[r²SCAN] hexagonal Ga4Nb2Hf3 (P63/mcm): magnetic moment per atom = 0.00 μB per atom